Relaxed structures from a DFT study of Si at the coincidence interface of Cu(001) with TiN(001)

They can include metastable forms and reference structures, such as a clean host or a free molecule. Learned potentials proposed many of the starting structures, and made any amorphous part.

A slab (Cu105N36SiTi36), relaxed in r2SCAN with the first 31 atoms held:
178
Lattice="-7.5849 5.0566 0 -5.0566 -7.5849 0 0 0 35.75" pbc="T T F"
Ti -5.434 -5.484 12.796
N -3.381 -5.057 12.801
Ti -8.009 -3.838 12.8
Ti -3.754 -2.96 12.795
Ti -10.541 -2.147 12.797
Ti -6.322 -1.265 12.835
Ti -2.104 -0.383 12.797
N -0.001 -0.001 12.756
Ti -8.89 0.43 12.795
Ti -4.635 1.309 12.8
N -2.529 1.681 12.799
N -9.263 2.527 12.801
Ti -7.211 2.954 12.796
N -5.06 3.374 12.799
N -5.921 -3.395 12.881
N -8.451 -1.667 12.879
N -4.193 -0.863 12.879
N -6.724 0.865 12.881
Cu -6.232 -3.709 14.977
Cu -8.767 -1.352 14.977
Cu -3.877 -1.178 14.977
Cu -6.413 1.179 14.977
Cu -6.346 -6.317 15.24
Cu -1.272 -1.289 15.243
Cu -11.373 -1.241 15.243
Cu -6.299 3.787 15.24
Cu -8.835 -3.83 15.317
Cu -3.756 -3.778 15.316
Cu -8.888 1.248 15.316
Cu -3.809 1.3 15.317
Cu -6.322 -1.265 15.42
Si -7.163 2.948 4.847
N -5.479 -5.481 6.495
N -8.01 -3.791 6.496
N -3.793 -2.948 6.496
N -10.522 -2.082 6.528
N -6.323 -1.262 6.506
N -2.131 -0.405 6.527
N -8.865 0.401 6.53
N -4.615 1.25 6.53
Ti -5.073 -7.513 6.561
Ti -10.043 -4.203 6.57
Ti -1.759 -2.543 6.571
Ti -6.733 0.774 6.581
N -7.165 2.948 6.629
Ti -5.9 -3.365 6.665
Ti -8.435 -1.678 6.665
Ti -4.212 -0.829 6.665
Ti -10.942 -0.007 6.654
Ti -2.539 1.677 6.654
N -5.059 -7.58 8.576
N -5.9 -3.367 8.627
N -1.692 -2.528 8.587
N -8.429 -1.684 8.63
N -4.217 -0.838 8.631
N -10.954 -0.001 8.608
N -6.744 0.838 8.608
N -2.531 1.685 8.609
Ti -7.167 2.951 8.579
N -5.054 3.37 8.587
Ti -5.479 -5.474 8.664
Ti -8.006 -3.789 8.669
Ti -3.796 -2.945 8.67
Ti -10.545 -2.129 8.655
Ti -6.323 -1.262 8.684
Ti -2.093 -0.433 8.655
Ti -8.835 0.438 8.661
Ti -4.659 1.276 8.66
Ti -5.903 -3.369 10.719
Ti -1.691 -2.526 10.724
Ti -8.429 -1.683 10.73
Ti -4.217 -0.841 10.729
Ti -10.954 -0.004 10.705
Ti -0.002 0.002 10.724
Ti -2.529 1.685 10.706
N -7.169 2.949 10.743
Ti -5.06 3.371 10.724
N -5.475 -5.48 10.764
N -8.009 -3.791 10.775
N -3.794 -2.948 10.773
N -10.536 -2.112 10.764
N -6.323 -1.261 10.804
N -2.108 -0.42 10.764
N -8.847 0.423 10.773
Ti -6.742 0.841 10.751
N -4.641 1.265 10.775
Cu -7.554 -5.035 16.999
Cu -5.082 -5.043 16.962
Cu -7.584 -2.554 16.997
Cu -10.1 -2.506 16.962
Cu -5.033 -2.526 16.998
Cu -2.552 -2.497 17.001
Cu -10.094 -0.032 17.002
Cu -7.612 -0.004 16.999
Cu -5.062 0.024 17.001
Cu -2.546 -0.024 16.963
Cu -0.002 -0.001 16.988
Cu -7.564 2.513 16.96
Cu -5.091 2.505 17.001
Cu -6.325 -6.327 18.77
Cu -8.862 -3.797 18.777
Cu -6.313 -3.788 18.788
Cu -3.791 -3.805 18.776
Cu -11.385 -1.262 18.768
Cu -8.847 -1.276 18.787
Cu -6.324 -1.266 18.783
Cu -3.798 -1.255 18.791
Cu -1.26 -1.269 18.771
Cu -8.855 1.277 18.778
Cu -6.335 1.26 18.79
Cu -3.782 1.269 18.779
Cu -6.32 3.798 18.77
Cu -7.583 -5.054 20.573
Cu -5.06 -5.064 20.569
Cu -10.123 -2.524 20.569
Cu -7.59 -2.535 20.576
Cu -5.053 -2.532 20.573
Cu -2.534 -2.529 20.573
Cu -10.114 -0.004 20.569
Cu -7.597 0 20.573
Cu -5.059 0.006 20.57
Cu -2.522 -0.003 20.57
Cu -0.001 0.002 20.568
Cu -7.585 2.535 20.573
Cu -5.061 2.528 20.57
Cu -6.325 -1.264 22.345
Cu -6.321 -6.321 22.364
Cu -8.857 -3.792 22.355
Cu -6.32 -3.794 22.359
Cu -3.794 -3.8 22.361
Cu -11.381 -1.263 22.364
Cu -8.855 -1.268 22.365
Cu -3.796 -1.263 22.355
Cu -1.264 -1.264 22.357
Cu -8.855 1.266 22.355
Cu -6.325 1.265 22.355
Cu -3.79 1.264 22.351
Cu -6.323 3.796 22.363
Cu -7.592 -5.053 24.146
Cu -7.583 -2.531 24.145
Cu -5.059 -2.525 24.142
Cu -2.531 -2.525 24.145
Cu -7.586 -0.001 24.142
Cu -5.061 0 24.141
Cu -2.533 0 24.144
Cu -7.59 2.524 24.147
Cu -5.059 2.524 24.143
Cu -5.062 -5.055 24.156
Cu -10.115 -2.53 24.156
Cu -10.113 0.001 24.155
Cu -0.005 -0.002 24.156
Cu -6.327 -6.319 25.942
Cu -8.858 -3.788 25.946
Cu -6.319 -3.796 25.946
Cu -3.795 -3.792 25.943
Cu -11.381 -1.263 25.939
Cu -8.85 -1.266 25.943
Cu -6.322 -1.265 25.939
Cu -3.796 -1.261 25.939
Cu -1.264 -1.261 25.946
Cu -8.857 1.26 25.946
Cu -6.326 1.261 25.939
Cu -3.797 1.265 25.939
Cu -6.324 3.791 25.943
Cu -7.602 -5.054 27.676
Cu -5.088 -5.031 27.706
Cu -10.091 -2.553 27.707
Cu -7.574 -2.531 27.677
Cu -5.055 -2.517 27.676
Cu -2.53 -2.514 27.676
Cu -10.093 0.026 27.707
Cu -7.578 -0.005 27.677
Cu -5.06 0 27.674
Cu -2.542 0.004 27.677
Cu -0.028 -0.027 27.705
Cu -7.591 2.515 27.678
Cu -5.065 2.517 27.675
Cu -11.385 -1.265 29.242

A slab (Cu105N36SiTi36), relaxed in r2SCAN with the first 31 atoms held:
178
Lattice="-7.5849 5.0566 0 -5.0566 -7.5849 0 0 0 35.75" pbc="T T F"
Ti -5.434 -5.484 12.796
N -3.381 -5.057 12.801
Ti -8.009 -3.838 12.8
Ti -3.754 -2.96 12.795
Ti -10.541 -2.147 12.797
Ti -6.322 -1.265 12.835
Ti -2.104 -0.383 12.797
N -0.001 -0.001 12.756
Ti -8.89 0.43 12.795
Ti -4.635 1.309 12.8
N -2.529 1.681 12.799
N -9.263 2.527 12.801
Ti -7.211 2.954 12.796
N -5.06 3.374 12.799
N -5.921 -3.395 12.881
N -8.451 -1.667 12.879
N -4.193 -0.863 12.879
N -6.724 0.865 12.881
Cu -6.232 -3.709 14.977
Cu -8.767 -1.352 14.977
Cu -3.877 -1.178 14.977
Cu -6.413 1.179 14.977
Cu -6.346 -6.317 15.24
Cu -1.272 -1.289 15.243
Cu -11.373 -1.241 15.243
Cu -6.299 3.787 15.24
Cu -8.835 -3.83 15.317
Cu -3.756 -3.778 15.316
Cu -8.888 1.248 15.316
Cu -3.809 1.3 15.317
Cu -6.322 -1.265 15.42
N -5.481 -5.48 6.497
N -8.009 -3.792 6.499
N -3.796 -2.951 6.499
N -10.537 -2.107 6.498
N -6.323 -1.265 6.51
N -2.108 -0.423 6.498
N -8.849 0.42 6.499
N -4.637 1.262 6.5
N -7.164 2.949 6.497
Ti -7.587 -5.896 6.649
Ti -1.691 -2.53 6.649
Ti -10.955 0 6.649
Ti -0.002 -0.001 6.641
Ti -5.058 3.367 6.649
Ti -5.899 -3.368 6.661
Ti -8.425 -1.688 6.661
Ti -4.22 -0.841 6.661
Ti -6.746 0.838 6.661
N -5.9 -3.369 8.628
N -1.689 -2.529 8.605
N -8.426 -1.688 8.629
N -4.219 -0.842 8.628
N -10.956 -0.002 8.605
N -0.002 -0.001 8.594
N -6.745 0.839 8.628
N -2.53 1.686 8.606
N -5.059 3.369 8.606
Ti -5.478 -5.474 8.655
Ti -8.005 -3.792 8.66
Ti -3.796 -2.947 8.66
Ti -10.532 -2.11 8.656
Ti -6.323 -1.265 8.675
Ti -2.113 -0.421 8.656
Ti -8.849 0.417 8.66
Ti -4.64 1.262 8.66
Ti -7.167 2.944 8.655
Ti -5.904 -3.371 10.73
Ti -1.688 -2.526 10.706
Ti -8.428 -1.686 10.731
Ti -4.217 -0.844 10.731
Ti -10.957 -0.004 10.706
Ti -0.002 -0.002 10.709
Ti -6.741 0.841 10.73
Ti -2.529 1.685 10.707
Ti -5.059 3.369 10.708
N -5.477 -5.478 10.764
N -8.006 -3.791 10.775
N -3.797 -2.949 10.773
N -10.535 -2.111 10.765
N -6.323 -1.265 10.804
N -2.111 -0.42 10.765
N -8.849 0.419 10.773
N -4.639 1.261 10.775
N -7.169 2.948 10.764
Cu -7.555 -5.034 17
Cu -5.082 -5.042 16.96
Cu -7.584 -2.551 17.002
Cu -10.101 -2.505 16.961
Cu -5.034 -2.526 16.996
Cu -2.551 -2.497 17.001
Cu -10.094 -0.032 17.001
Cu -7.612 -0.003 16.999
Cu -5.062 0.025 17
Cu -2.545 -0.023 16.964
Cu -0.004 0 16.99
Cu -7.564 2.513 16.962
Cu -5.092 2.506 17.001
Cu -6.328 -6.324 18.773
Cu -8.863 -3.796 18.776
Cu -6.312 -3.789 18.787
Cu -3.791 -3.803 18.776
Cu -11.386 -1.26 18.77
Cu -8.849 -1.272 18.789
Cu -6.322 -1.264 18.784
Cu -3.801 -1.255 18.789
Cu -1.262 -1.267 18.772
Cu -8.855 1.277 18.778
Cu -6.335 1.26 18.789
Cu -3.784 1.269 18.777
Cu -6.32 3.799 18.769
Cu -7.587 -5.051 20.573
Cu -5.06 -5.061 20.57
Cu -10.124 -2.521 20.566
Cu -7.588 -2.534 20.571
Cu -5.053 -2.532 20.573
Cu -2.535 -2.526 20.573
Cu -10.115 0.002 20.572
Cu -7.596 0.001 20.575
Cu -5.058 0.007 20.573
Cu -2.526 -0.003 20.568
Cu -0.004 0.003 20.566
Cu -7.586 2.536 20.57
Cu -5.062 2.529 20.569
Cu -6.324 -1.265 22.348
Cu -6.322 -6.322 22.359
Cu -8.861 -3.785 22.354
Cu -6.316 -3.793 22.357
Cu -3.795 -3.797 22.369
Cu -11.382 -1.256 22.361
Cu -8.857 -1.263 22.361
Cu -3.797 -1.269 22.355
Cu -1.266 -1.262 22.362
Cu -8.858 1.271 22.357
Cu -6.328 1.268 22.355
Cu -3.791 1.267 22.352
Cu -6.326 3.803 22.356
Cu -7.592 -5.049 24.136
Cu -7.583 -2.528 24.133
Cu -7.586 0.005 24.139
Cu -5.056 -0.002 24.136
Cu -2.538 -0.007 24.137
Cu -7.592 2.536 24.143
Cu -5.066 2.533 24.133
Cu -5.059 -7.576 24.158
Cu -5.06 -5.053 24.165
Cu -10.128 -2.516 24.157
Cu -5.053 -2.529 24.159
Cu -2.538 -2.531 24.161
Cu -10.116 0.004 24.166
Cu -6.342 -6.324 25.923
Cu -8.877 -3.78 25.925
Cu -6.341 -3.779 25.941
Cu -8.832 -1.268 25.927
Cu -6.302 -1.267 25.934
Cu -1.273 -1.263 25.949
Cu -8.841 1.274 25.942
Cu -6.318 1.267 25.921
Cu -3.803 1.272 25.918
Cu -6.338 3.8 25.939
Cu -3.799 -3.803 25.991
Cu -3.787 -1.267 25.956
Cu -11.383 -1.245 25.984
Cu -5.26 -5.071 27.726
Cu -7.69 -5.04 27.666
Cu -10.112 -2.562 27.714
Cu -7.613 -2.516 27.672
Cu -9.917 -0.006 27.728
Cu -7.483 -0.006 27.671
Cu -5.015 0.026 27.671
Cu -2.515 0.039 27.678
Cu -7.588 2.514 27.683
Cu -5.102 2.525 27.671
Cu -7.604 5.016 27.718
Cu -5.108 -2.478 27.761
Cu -2.501 -2.471 27.764
Si -3.801 -3.86 29.081
Cu -11.385 -1.145 29.237
